Simulation summary

Calculations on monoclinic Ag2Ga3Zn3 (C2/m, monoclinic) with DFT-r2SCAN yield a D_calc of 7.80 g/cc.

With DFT-r2SCAN, we obtain for Sr2Pt7O18 (P-1) a g(EF) of 0.18 per eV per atom.

With r²SCAN+rVV10, we obtain for PbIn2Cl4 (Pbam) an electron effective mass m* of 0.67 m_0.

Calculations on monoclinic C14H14Zr (Cc, monoclinic) with r²SCAN+rVV10 yield an average atomic basin volume of zirconium from Bader analysis of 12.8 Å^3, an average atomic basin volume of carbon from Bader analysis of 11.5 Å^3 and an average atomic basin volume of hydrogen from Bader analysis of 6.5 Å^3.